DFT results

[r2SCAN+U] perovskite Mn2CrSbO6 (remark: without scattering by spins): κph,a (300 K, r2SCAN+U BTE) = 4.32 W m-1 K-1, lattice contribution to the thermal conductivity along b at 300 K (Peierls–Boltzmann equation, r2SCAN with a Hubbard U correction) = 4.12 W m-1 K-1, c-axis lattice thermal conductivity at 300 K from the Boltzmann transport equation with r2SCAN+U = 4.64 W m-1 K-1, r2SCAN+U Boltzmann-transport lattice thermal conductivity κl along the highest-κ direction at 300 K = 4.98 W m-1 K-1, average κL at 300 K without isotope scattering (r2SCAN+U, phonon BTE) = 4.47 W m-1 K-1
[r2SCAN+U] Li4Ni3Mn(PO4)4 in Pm (remark: without scattering by spins): κph,a (300 K, r2SCAN+U BTE) = 3.84 W m-1 K-1, lattice contribution to the thermal conductivity along b at 300 K (Peierls–Boltzmann equation, r2SCAN with a Hubbard U correction) = 4.17 W m-1 K-1, c-axis lattice thermal conductivity at 300 K from the Boltzmann transport equation with r2SCAN+U = 3.25 W m-1 K-1, r2SCAN+U Boltzmann-transport lattice thermal conductivity κl along the highest-κ direction at 300 K = 4.17 W m-1 K-1, average κL at 300 K without isotope scattering (r2SCAN+U, phonon BTE) = 3.77 W m-1 K-1
[r2SCAN+U] La5Mo2O12 in C2 (remark: without scattering by spins): κph,a (300 K, r2SCAN+U BTE) = 3.87 W m-1 K-1, lattice contribution to the thermal conductivity along b at 300 K (Peierls–Boltzmann equation, r2SCAN with a Hubbard U correction) = 4.60 W m-1 K-1, c-axis lattice thermal conductivity at 300 K from the Boltzmann transport equation with r2SCAN+U = 3.92 W m-1 K-1, r2SCAN+U Boltzmann-transport lattice thermal conductivity κl along the highest-κ direction at 300 K = 4.88 W m-1 K-1, average κL at 300 K without isotope scattering (r2SCAN+U, phonon BTE) = 4.23 W m-1 K-1
[r2SCAN+U] Mg2MnSbO6 in P1 (remark: without scattering by spins): κph,a (300 K, r2SCAN+U BTE) = 12.20 W m-1 K-1, lattice contribution to the thermal conductivity along b at 300 K (Peierls–Boltzmann equation, r2SCAN with a Hubbard U correction) = 11.40 W m-1 K-1, c-axis lattice thermal conductivity at 300 K from the Boltzmann transport equation with r2SCAN+U = 12.87 W m-1 K-1, r2SCAN+U Boltzmann-transport lattice thermal conductivity κl along the highest-κ direction at 300 K = 12.93 W m-1 K-1, average κL at 300 K without isotope scattering (r2SCAN+U, phonon BTE) = 11.62 W m-1 K-1
[r2SCAN+U] SrCuO2 in Cmcm (remark: without scattering by spins): κph,a (300 K, r2SCAN+U BTE) = 5.24 W m-1 K-1, lattice contribution to the thermal conductivity along b at 300 K (Peierls–Boltzmann equation, r2SCAN with a Hubbard U correction) = 6.38 W m-1 K-1, c-axis lattice thermal conductivity at 300 K from the Boltzmann transport equation with r2SCAN+U = 11.25 W m-1 K-1, r2SCAN+U Boltzmann-transport lattice thermal conductivity κl along the highest-κ direction at 300 K = 11.25 W m-1 K-1, average κL at 300 K without isotope scattering (r2SCAN+U, phonon BTE) = 7.65 W m-1 K-1
[r2SCAN+U] W3TeO12 in P1: κph,a (300 K, r2SCAN+U BTE) = 11.48 W m-1 K-1, lattice contribution to the thermal conductivity along b at 300 K (Peierls–Boltzmann equation, r2SCAN with a Hubbard U correction) = 12.40 W m-1 K-1, c-axis lattice thermal conductivity at 300 K from the Boltzmann transport equation with r2SCAN+U = 11.07 W m-1 K-1, r2SCAN+U Boltzmann-transport lattice thermal conductivity κl along the highest-κ direction at 300 K = 12.91 W m-1 K-1, phonon mean free path at 50% cumulative lattice thermal conductivity at 300 K (BTE, r2SCAN+U) = 27.1 nm, average κL at 300 K without isotope scattering (r2SCAN+U, phonon BTE) = 11.69 W m-1 K-1
[r2SCAN+U] Zn2Ni3O8 in C2/m: κph,a (300 K, r2SCAN+U BTE) = 13.29 W m-1 K-1, lattice contribution to the thermal conductivity along b at 300 K (Peierls–Boltzmann equation, r2SCAN with a Hubbard U correction) = 17.44 W m-1 K-1, c-axis lattice thermal conductivity at 300 K from the Boltzmann transport equation with r2SCAN+U = 22.23 W m-1 K-1, r2SCAN+U Boltzmann-transport lattice thermal conductivity κl along the highest-κ direction at 300 K = 22.23 W m-1 K-1, phonon mean free path at 50% cumulative lattice thermal conductivity at 300 K (BTE, r2SCAN+U) = 94.6 nm, average κL at 300 K without isotope scattering (r2SCAN+U, phonon BTE) = 17.85 W m-1 K-1
[r2SCAN+U] Ba3Fe2O5 in Immm (remark: without scattering by spins): κph,a (300 K, r2SCAN+U BTE) = 3.47 W m-1 K-1, lattice contribution to the thermal conductivity along b at 300 K (Peierls–Boltzmann equation, r2SCAN with a Hubbard U correction) = 4.75 W m-1 K-1, c-axis lattice thermal conductivity at 300 K from the Boltzmann transport equation with r2SCAN+U = 3.68 W m-1 K-1, r2SCAN+U Boltzmann-transport lattice thermal conductivity κl along the highest-κ direction at 300 K = 4.75 W m-1 K-1, average κL at 300 K without isotope scattering (r2SCAN+U, phonon BTE) = 3.97 W m-1 K-1
[r2SCAN+U] BaCuCdF7 in P2_1/c (remark: without scattering by spins): κph,a (300 K, r2SCAN+U BTE) = 1.04 W m-1 K-1, lattice contribution to the thermal conductivity along b at 300 K (Peierls–Boltzmann equation, r2SCAN with a Hubbard U correction) = 1.17 W m-1 K-1, c-axis lattice thermal conductivity at 300 K from the Boltzmann transport equation with r2SCAN+U = 1.07 W m-1 K-1, r2SCAN+U Boltzmann-transport lattice thermal conductivity κl along the highest-κ direction at 300 K = 1.17 W m-1 K-1, average κL at 300 K without isotope scattering (r2SCAN+U, phonon BTE) = 1.09 W m-1 K-1
[r2SCAN+U] FeZrSbO6 in P312 (remark: without scattering by spins): κph,a (300 K, r2SCAN+U BTE) = 12.77 W m-1 K-1, lattice contribution to the thermal conductivity along b at 300 K (Peierls–Boltzmann equation, r2SCAN with a Hubbard U correction) = 12.77 W m-1 K-1, c-axis lattice thermal conductivity at 300 K from the Boltzmann transport equation with r2SCAN+U = 13.04 W m-1 K-1, r2SCAN+U Boltzmann-transport lattice thermal conductivity κl along the highest-κ direction at 300 K = 13.04 W m-1 K-1, average κL at 300 K without isotope scattering (r2SCAN+U, phonon BTE) = 12.97 W m-1 K-1
[r2SCAN+U] MgGaTi(PO4)3 in R3c: κph,a (300 K, r2SCAN+U BTE) = 3.42 W m-1 K-1, lattice contribution to the thermal conductivity along b at 300 K (Peierls–Boltzmann equation, r2SCAN with a Hubbard U correction) = 3.42 W m-1 K-1, c-axis lattice thermal conductivity at 300 K from the Boltzmann transport equation with r2SCAN+U = 3.23 W m-1 K-1, r2SCAN+U Boltzmann-transport lattice thermal conductivity κl along the highest-κ direction at 300 K = 3.42 W m-1 K-1, phonon mean free path at 50% cumulative lattice thermal conductivity at 300 K (BTE, r2SCAN+U) = 27.9 nm, average κL at 300 K without isotope scattering (r2SCAN+U, phonon BTE) = 3.36 W m-1 K-1
[r2SCAN+U] ErCrTeO6 in P-31c (remark: without scattering by spins): κph,a (300 K, r2SCAN+U BTE) = 13.23 W m-1 K-1, lattice contribution to the thermal conductivity along b at 300 K (Peierls–Boltzmann equation, r2SCAN with a Hubbard U correction) = 13.23 W m-1 K-1, c-axis lattice thermal conductivity at 300 K from the Boltzmann transport equation with r2SCAN+U = 11.14 W m-1 K-1, r2SCAN+U Boltzmann-transport lattice thermal conductivity κl along the highest-κ direction at 300 K = 13.23 W m-1 K-1, average κL at 300 K without isotope scattering (r2SCAN+U, phonon BTE) = 12.72 W m-1 K-1
[r2SCAN+U] NiAs2O4 in P4_2/mbc (remark: without scattering by spins): κph,a (300 K, r2SCAN+U BTE) = 5.34 W m-1 K-1, lattice contribution to the thermal conductivity along b at 300 K (Peierls–Boltzmann equation, r2SCAN with a Hubbard U correction) = 5.34 W m-1 K-1, c-axis lattice thermal conductivity at 300 K from the Boltzmann transport equation with r2SCAN+U = 9.35 W m-1 K-1, r2SCAN+U Boltzmann-transport lattice thermal conductivity κl along the highest-κ direction at 300 K = 9.35 W m-1 K-1, average κL at 300 K without isotope scattering (r2SCAN+U, phonon BTE) = 6.73 W m-1 K-1
[r2SCAN+U] MgVO3 in Cmcm (remark: without scattering by spins): κph,a (300 K, r2SCAN+U BTE) = 13.57 W m-1 K-1, lattice contribution to the thermal conductivity along b at 300 K (Peierls–Boltzmann equation, r2SCAN with a Hubbard U correction) = 10.37 W m-1 K-1, c-axis lattice thermal conductivity at 300 K from the Boltzmann transport equation with r2SCAN+U = 12.99 W m-1 K-1, r2SCAN+U Boltzmann-transport lattice thermal conductivity κl along the highest-κ direction at 300 K = 13.57 W m-1 K-1, average κL at 300 K without isotope scattering (r2SCAN+U, phonon BTE) = 12.39 W m-1 K-1
[r2SCAN+U] Li4V3OF11 in P1 (remark: without scattering by spins): κph,a (300 K, r2SCAN+U BTE) = 2.15 W m-1 K-1, lattice contribution to the thermal conductivity along b at 300 K (Peierls–Boltzmann equation, r2SCAN with a Hubbard U correction) = 2.33 W m-1 K-1, c-axis lattice thermal conductivity at 300 K from the Boltzmann transport equation with r2SCAN+U = 1.78 W m-1 K-1, r2SCAN+U Boltzmann-transport lattice thermal conductivity κl along the highest-κ direction at 300 K = 2.36 W m-1 K-1, average κL at 300 K without isotope scattering (r2SCAN+U, phonon BTE) = 2.11 W m-1 K-1
[r2SCAN+U] Mg30MnNbO32 in P4/mmm (remark: without scattering by spins): κph,a (300 K, r2SCAN+U BTE) = 20.58 W m-1 K-1, lattice contribution to the thermal conductivity along b at 300 K (Peierls–Boltzmann equation, r2SCAN with a Hubbard U correction) = 20.58 W m-1 K-1, c-axis lattice thermal conductivity at 300 K from the Boltzmann transport equation with r2SCAN+U = 19.77 W m-1 K-1, r2SCAN+U Boltzmann-transport lattice thermal conductivity κl along the highest-κ direction at 300 K = 20.58 W m-1 K-1, average κL at 300 K without isotope scattering (r2SCAN+U, phonon BTE) = 20.94 W m-1 K-1
[r2SCAN+U] Al2V2O7 in C2/c (remark: without scattering by spins): κph,a (300 K, r2SCAN+U BTE) = 4.91 W m-1 K-1, lattice contribution to the thermal conductivity along b at 300 K (Peierls–Boltzmann equation, r2SCAN with a Hubbard U correction) = 5.04 W m-1 K-1, c-axis lattice thermal conductivity at 300 K from the Boltzmann transport equation with r2SCAN+U = 4.57 W m-1 K-1, r2SCAN+U Boltzmann-transport lattice thermal conductivity κl along the highest-κ direction at 300 K = 5.04 W m-1 K-1, average κL at 300 K without isotope scattering (r2SCAN+U, phonon BTE) = 4.80 W m-1 K-1
[r2SCAN+U] ilmenite-type CuVO3 in R-3: κph,a (300 K, r2SCAN+U BTE) = 4.18 W m-1 K-1, lattice contribution to the thermal conductivity along b at 300 K (Peierls–Boltzmann equation, r2SCAN with a Hubbard U correction) = 4.18 W m-1 K-1, c-axis lattice thermal conductivity at 300 K from the Boltzmann transport equation with r2SCAN+U = 2.20 W m-1 K-1, r2SCAN+U Boltzmann-transport lattice thermal conductivity κl along the highest-κ direction at 300 K = 4.18 W m-1 K-1, phonon mean free path at 50% cumulative lattice thermal conductivity at 300 K (BTE, r2SCAN+U) = 15.4 nm, average κL at 300 K without isotope scattering (r2SCAN+U, phonon BTE) = 3.52 W m-1 K-1
[r2SCAN+U] beta-aluminium titanate: κph,a (300 K, r2SCAN+U BTE) = 11.61 W m-1 K-1, lattice contribution to the thermal conductivity along b at 300 K (Peierls–Boltzmann equation, r2SCAN with a Hubbard U correction) = 13.04 W m-1 K-1, c-axis lattice thermal conductivity at 300 K from the Boltzmann transport equation with r2SCAN+U = 12.45 W m-1 K-1, r2SCAN+U Boltzmann-transport lattice thermal conductivity κl along the highest-κ direction at 300 K = 13.04 W m-1 K-1, phonon mean free path at 50% cumulative lattice thermal conductivity at 300 K (BTE, r2SCAN+U) = 90.0 nm, average κL at 300 K without isotope scattering (r2SCAN+U, phonon BTE) = 12.40 W m-1 K-1 [observed: thermal conductivity 2 W/(m K)]
[r2SCAN+U] SrMgV(PO4)2 in P-1 (remark: without scattering by spins): κph,a (300 K, r2SCAN+U BTE) = 3.03 W m-1 K-1, lattice contribution to the thermal conductivity along b at 300 K (Peierls–Boltzmann equation, r2SCAN with a Hubbard U correction) = 2.25 W m-1 K-1, c-axis lattice thermal conductivity at 300 K from the Boltzmann transport equation with r2SCAN+U = 2.43 W m-1 K-1, r2SCAN+U Boltzmann-transport lattice thermal conductivity κl along the highest-κ direction at 300 K = 3.19 W m-1 K-1, average κL at 300 K without isotope scattering (r2SCAN+U, phonon BTE) = 2.60 W m-1 K-1
[r2SCAN+U] LiNi2O4 in Imma (remark: without scattering by spins): κph,a (300 K, r2SCAN+U BTE) = 23.15 W m-1 K-1, lattice contribution to the thermal conductivity along b at 300 K (Peierls–Boltzmann equation, r2SCAN with a Hubbard U correction) = 29.13 W m-1 K-1, c-axis lattice thermal conductivity at 300 K from the Boltzmann transport equation with r2SCAN+U = 23.07 W m-1 K-1, r2SCAN+U Boltzmann-transport lattice thermal conductivity κl along the highest-κ direction at 300 K = 29.13 W m-1 K-1, average κL at 300 K without isotope scattering (r2SCAN+U, phonon BTE) = 25.85 W m-1 K-1
[r2SCAN+U] Mg2FeTa2O8 in C2/c (remark: without scattering by spins): κph,a (300 K, r2SCAN+U BTE) = 3.82 W m-1 K-1, lattice contribution to the thermal conductivity along b at 300 K (Peierls–Boltzmann equation, r2SCAN with a Hubbard U correction) = 4.34 W m-1 K-1, c-axis lattice thermal conductivity at 300 K from the Boltzmann transport equation with r2SCAN+U = 5.40 W m-1 K-1, r2SCAN+U Boltzmann-transport lattice thermal conductivity κl along the highest-κ direction at 300 K = 5.58 W m-1 K-1, average κL at 300 K without isotope scattering (r2SCAN+U, phonon BTE) = 4.54 W m-1 K-1
[r2SCAN+U] MgNiGe2O6 in C2/c (remark: without scattering by spins): κph,a (300 K, r2SCAN+U BTE) = 11.45 W m-1 K-1, lattice contribution to the thermal conductivity along b at 300 K (Peierls–Boltzmann equation, r2SCAN with a Hubbard U correction) = 10.79 W m-1 K-1, c-axis lattice thermal conductivity at 300 K from the Boltzmann transport equation with r2SCAN+U = 17.69 W m-1 K-1, r2SCAN+U Boltzmann-transport lattice thermal conductivity κl along the highest-κ direction at 300 K = 19.32 W m-1 K-1, average κL at 300 K without isotope scattering (r2SCAN+U, phonon BTE) = 13.97 W m-1 K-1
[r2SCAN+U] ZnCo3Fe8O16 in P-4m2 (remark: without scattering by spins): κph,a (300 K, r2SCAN+U BTE) = 20.35 W m-1 K-1, lattice contribution to the thermal conductivity along b at 300 K (Peierls–Boltzmann equation, r2SCAN with a Hubbard U correction) = 20.35 W m-1 K-1, c-axis lattice thermal conductivity at 300 K from the Boltzmann transport equation with r2SCAN+U = 21.62 W m-1 K-1, r2SCAN+U Boltzmann-transport lattice thermal conductivity κl along the highest-κ direction at 300 K = 21.62 W m-1 K-1, average κL at 300 K without isotope scattering (r2SCAN+U, phonon BTE) = 20.91 W m-1 K-1
[r2SCAN+U] CrZr2O6 in P-1 (remark: without scattering by spins): κph,a (300 K, r2SCAN+U BTE) = 10.13 W m-1 K-1, lattice contribution to the thermal conductivity along b at 300 K (Peierls–Boltzmann equation, r2SCAN with a Hubbard U correction) = 8.06 W m-1 K-1, c-axis lattice thermal conductivity at 300 K from the Boltzmann transport equation with r2SCAN+U = 8.80 W m-1 K-1, r2SCAN+U Boltzmann-transport lattice thermal conductivity κl along the highest-κ direction at 300 K = 10.31 W m-1 K-1, average κL at 300 K without isotope scattering (r2SCAN+U, phonon BTE) = 8.87 W m-1 K-1
[r2SCAN+U] SrMgNi(PO4)2 in P-1 (remark: without scattering by spins): κph,a (300 K, r2SCAN+U BTE) = 3.16 W m-1 K-1, lattice contribution to the thermal conductivity along b at 300 K (Peierls–Boltzmann equation, r2SCAN with a Hubbard U correction) = 2.47 W m-1 K-1, c-axis lattice thermal conductivity at 300 K from the Boltzmann transport equation with r2SCAN+U = 2.49 W m-1 K-1, r2SCAN+U Boltzmann-transport lattice thermal conductivity κl along the highest-κ direction at 300 K = 3.31 W m-1 K-1, average κL at 300 K without isotope scattering (r2SCAN+U, phonon BTE) = 2.76 W m-1 K-1
[r2SCAN+U] MgV5O10 in P1 (remark: without scattering by spins): κph,a (300 K, r2SCAN+U BTE) = 3.23 W m-1 K-1, lattice contribution to the thermal conductivity along b at 300 K (Peierls–Boltzmann equation, r2SCAN with a Hubbard U correction) = 2.59 W m-1 K-1, c-axis lattice thermal conductivity at 300 K from the Boltzmann transport equation with r2SCAN+U = 3.90 W m-1 K-1, r2SCAN+U Boltzmann-transport lattice thermal conductivity κl along the highest-κ direction at 300 K = 4.12 W m-1 K-1, average κL at 300 K without isotope scattering (r2SCAN+U, phonon BTE) = 3.49 W m-1 K-1
[r2SCAN+U] forsterite (magnesium orthosilicate): κph,a (300 K, r2SCAN+U BTE) = 6.55 W m-1 K-1, lattice contribution to the thermal conductivity along b at 300 K (Peierls–Boltzmann equation, r2SCAN with a Hubbard U correction) = 12.07 W m-1 K-1, c-axis lattice thermal conductivity at 300 K from the Boltzmann transport equation with r2SCAN+U = 13.97 W m-1 K-1, r2SCAN+U Boltzmann-transport lattice thermal conductivity κl along the highest-κ direction at 300 K = 13.97 W m-1 K-1, phonon mean free path at 50% cumulative lattice thermal conductivity at 300 K (BTE, r2SCAN+U) = 29.8 nm, average κL at 300 K without isotope scattering (r2SCAN+U, phonon BTE) = 11.07 W m-1 K-1 [observed: thermal conductivity 3.3 W/(m K) (forsterite, ceramic)]
[r2SCAN+U] ZnCoFe4O8 in F-43m (remark: without scattering by spins): κph,a (300 K, r2SCAN+U BTE) = 21.34 W m-1 K-1, lattice contribution to the thermal conductivity along b at 300 K (Peierls–Boltzmann equation, r2SCAN with a Hubbard U correction) = 21.34 W m-1 K-1, c-axis lattice thermal conductivity at 300 K from the Boltzmann transport equation with r2SCAN+U = 21.34 W m-1 K-1, r2SCAN+U Boltzmann-transport lattice thermal conductivity κl along the highest-κ direction at 300 K = 21.34 W m-1 K-1, average κL at 300 K without isotope scattering (r2SCAN+U, phonon BTE) = 21.50 W m-1 K-1
[r2SCAN+U] Mg2MnNb2O8 in C2/c (remark: without scattering by spins): κph,a (300 K, r2SCAN+U BTE) = 4.10 W m-1 K-1, lattice contribution to the thermal conductivity along b at 300 K (Peierls–Boltzmann equation, r2SCAN with a Hubbard U correction) = 4.31 W m-1 K-1, c-axis lattice thermal conductivity at 300 K from the Boltzmann transport equation with r2SCAN+U = 6.09 W m-1 K-1, r2SCAN+U Boltzmann-transport lattice thermal conductivity κl along the highest-κ direction at 300 K = 6.16 W m-1 K-1, average κL at 300 K without isotope scattering (r2SCAN+U, phonon BTE) = 4.84 W m-1 K-1
[r2SCAN+U] La2NiO4 in P42/ncm (remark: without scattering by spins): κph,a (300 K, r2SCAN+U BTE) = 2.76 W m-1 K-1, lattice contribution to the thermal conductivity along b at 300 K (Peierls–Boltzmann equation, r2SCAN with a Hubbard U correction) = 2.76 W m-1 K-1, c-axis lattice thermal conductivity at 300 K from the Boltzmann transport equation with r2SCAN+U = 2.90 W m-1 K-1, r2SCAN+U Boltzmann-transport lattice thermal conductivity κl along the highest-κ direction at 300 K = 2.90 W m-1 K-1, average κL at 300 K without isotope scattering (r2SCAN+U, phonon BTE) = 2.82 W m-1 K-1
[r2SCAN+U] BaCu(PO4)F in P2_12_12_1 (remark: without scattering by spins): κph,a (300 K, r2SCAN+U BTE) = 1.51 W m-1 K-1, lattice contribution to the thermal conductivity along b at 300 K (Peierls–Boltzmann equation, r2SCAN with a Hubbard U correction) = 2.00 W m-1 K-1, c-axis lattice thermal conductivity at 300 K from the Boltzmann transport equation with r2SCAN+U = 1.90 W m-1 K-1, r2SCAN+U Boltzmann-transport lattice thermal conductivity κl along the highest-κ direction at 300 K = 2.00 W m-1 K-1, average κL at 300 K without isotope scattering (r2SCAN+U, phonon BTE) = 1.81 W m-1 K-1